Calculated properties

bare, unpassivated amorphous InGaZnO4, Zn atom (bonded to 2 C, and to O and Zn of the surface) of intact adsorbed ZnMe2, coverage 0.86 per nm²
functional: r2SCAN ΔSCF on r2SCAN+rVV10 geometries
remark: not checked against measurements; one small patch, and a learned potential made the glass; at best metastable, as a reacted form is lower
core-level Zn 2p3/2 binding-energy shift (relative to Zn bonded to 2 C in gaseous ZnMe2): -0.63 eV
initial-state part of the Zn 2p3/2 shift (relative to Zn bonded to 2 C in gaseous ZnMe2): 0.67 eV
final-state (screening) part of the Zn 2p3/2 shift (relative to Zn bonded to 2 C in gaseous ZnMe2): -1.30 eV

clean (10-10) surface of wurtzite ZnO, surface Zn atom (bonded to 3 O, and to Cl of the adsorbate; 0.1 Å below the adsorbate-free surface's top heavy atom) beside the adsorbed product of the step MoO2Cl2 → MoO2Cl* + Cl*, coverage 0.75 per nm²
functional: PBEsol ΔSCF on r2SCAN+rVV10 geometries
remark: its lab check passed, but had no case like this; the product may have lower forms
XPS chemical shift of Zn 2p3/2 from the substrate component: 0.27 eV